Calculated properties

- SnPt4Ca2Sb3 in No. 115: DFT-r2SCAN ρ × λ (worst axis) 18.8 ×10⁻¹⁶ Ω m²
- Al2MgLa3 in No. 164: DFT-r2SCAN ρ × λ (worst axis) 40.7 ×10⁻¹⁶ Ω m²
- Nb5Se8 in No. 12: DFT-r2SCAN ρ × λ (worst axis) 94.4 ×10⁻¹⁶ Ω m², spin polarization of the current 16 %
- Au3PdBa3 in No. 44: DFT-r2SCAN ρ × λ (worst axis) 33.2 ×10⁻¹⁶ Ω m²
- Zn6Cu6Sr in No. 71: DFT-r2SCAN ρ × λ (worst axis) 14.6 ×10⁻¹⁶ Ω m²
- CuLaSi in No. 194: DFT-r2SCAN ρ × λ (worst axis) 86.9 ×10⁻¹⁶ Ω m²
- BaInSb in Pnma: r²SCAN+rVV10 ρ × λ (worst axis) 502 ×10⁻¹⁶ Ω m²
- Be2AuPt3 in No. 123: DFT-r2SCAN ρ × λ (worst axis) 14.6 ×10⁻¹⁶ Ω m²
- Pd3Cu2In in Cmmm: DFT-r2SCAN ρ × λ (worst axis) 16.2 ×10⁻¹⁶ Ω m²
- Zn3Pt2Ba in No. 12: DFT-r2SCAN ρ × λ (worst axis) 51.3 ×10⁻¹⁶ Ω m²
- Pt6YSb in No. 123: DFT-r2SCAN ρ × λ (worst axis) 29.6 ×10⁻¹⁶ Ω m²
- Sr2NiGa7 in P-4m2: DFT-r2SCAN ρ × λ (worst axis) 32.7 ×10⁻¹⁶ Ω m²
- AlZr3 in No. 59: DFT-r2SCAN ρ × λ (worst axis) 28.4 ×10⁻¹⁶ Ω m²
- Bi4Y5As in No. 139: r²SCAN+rVV10 ρ × λ (worst axis) 99.0 ×10⁻¹⁶ Ω m²
- post-perovskite RhCaO3: DFT-r2SCAN ρ × λ (worst axis) 279 ×10⁻¹⁶ Ω m², spin polarization of the current -100 %
- Ga3Mo2Hf4C3 in No. 15: DFT-r2SCAN ρ × λ (worst axis) 52.1 ×10⁻¹⁶ Ω m²